{"formula": "diamond-cubic Ge", "sg": "#227", "case": "substitutional Cd atom, lowest-energy configuration for each charge state", "xc": "DD-r2SCAN", "isotropic principal value of the elastic dipole (positive if it expands the crystal) (charge -2, Fermi level at the valence band top) [eV]": 5.8}
{"formula": "first transition state in the aqueous cleavage of the Si-H bond of Si-H on the dimer of a nine-atom cage cut from Si(100) and capped with H (a cluster model of silicon) by OH⁻ with N(CH3)4⁺", "case": "3 further explicit waters, etchant at 1 mol/L, its parts already together, associative path; at this point: Si-O forms", "xc": "ωB97M-V/SMD//B3LYP-D4", "Si-H Wiberg bond order (bond to the leaving group)": 0.93, "intrinsic atomic orbital charge on the central Si [e]": 0.18, "intrinsic atomic orbital charge on the leaving H [e]": -0.10, "Si-O Wiberg bond order (forming bond)": 0.13}
{"formula": "cubic diamond (C)", "case": "substitutional Pd atom, charge +2, atom: C with 3 C at 1.50 Å and 1 Pd at 1.85 Å, 1.9 Å from the defect", "xc": "r2SCAN ΔSCF", "remark": "such values missed their lab check; one k-point can split like atoms by about 0.3 eV", "core-level C 1s binding-energy shift (relative to the perfect crystal) [eV]": 1.49, "initial-state part of the C 1s shift (relative to the perfect crystal) [eV]": 2.14, "final-state (screening) part of the C 1s shift (relative to the perfect crystal) [eV]": -0.65}
{"formula": "parallel-stacked bilayer GaS in the AbbA BccB configuration", "case": "-4% in-plane biaxial strain, sites labeled bottom to top, uppercase for anions and lowercase for cations", "xc": "r2SCAN+rVV10", "remark": "not checked against measurements", "interlayer spacing between the facing atomic planes [Å]": 3.239, "electrostatic potential step (vacuum above minus below) [mV]": -12.3, "interlayer shear mode of rigid layers [cm-1]": 14.7, "interlayer breathing mode of rigid layers [cm-1]": 29.3, "mean electrostatic potential at the upper layer's atoms minus the lower's [mV]": -12.4, "electron transfer from the lower layer to the upper [×10¹² cm⁻²]": 0.45}
{"formula": "bare Al(111)", "case": "ordered monolayer of the thiol C6HF5S (R-SH → RS* + ½ H2, R = pentafluorophenyl), 3.63 molecules per nm², 2 per cell", "xc": "BEEF-vdW on rev-vdW-DF2 geometries", "remark": "not checked against measurements", "work function of the uncoated surface [eV]": 4.30}
{"formula": "MoOI on Si-terminated Mo5Si3(110)", "xc": "detailed balance with unit sticking on RPBE//rev-vdW-DF2", "remark": "the same calculation in rev-vdW-DF2 missed its lab check on binding energies", "log10 of the desorption rate constant in s⁻¹ (200 °C)": -21.8, "log10 of the desorption rate constant in s⁻¹ (300 °C)": -14.7, "log10 of the desorption rate constant in s⁻¹ (400 °C)": -9.7}
{"formula": "alpha-GaN", "case": "As on the N site adjacent to Mn on the Ga site, charge +2, spin 1, about C3v symmetry, nucleus: Ga with 4 N at 1.93 to 2.03 Å, 3.26 Å from the atom with the most spin, mean of 6 alike", "xc": "PBEsol on HSE06 geometries", "remark": "the isotropic part lacks core polarization", "isotropic ⁶⁹Ga hyperfine coupling a [MHz]": 19.3, "axial ⁶⁹Ga hyperfine coupling b (A∥ = a + 2b) [MHz]": 1.23}
{"formula": "shorted ferroelectric capacitor with P4mm PbTiO3(001) meeting the terminal Ru plane of RuAl(001) at both interfaces", "case": "16 cation planes thick, ending in TiO2 below and PbO above, CsCl-type RuAl strained to fit the film, abrupt single-domain model, at the bottom electrode", "xc": "PBEsol on r2SCAN+rVV10 geometries", "remark": "the same calculation in r2SCAN+rVV10 missed its lab check; the electrode is strained by up to 8.0%; carriers spilled into the film in r2SCAN+rVV10, so barriers and fields reflect a pinned band edge, not the interface; includes any change in the interface's bonding", "change in the electron barrier on polarization switching (pointing away from the electrode minus toward it) [eV]": 0.83}